Computed values

monoclinic Sr₄MnPdO₆ (No. 12) by optB86b-vdW (remark: doubtful: it includes the strain energy of another functional's geometry) → ΔH_mix relative to Sr₂MnO₃ (Immm) and Sr₂PdO₃ (Immm) -17.98 meV atom⁻¹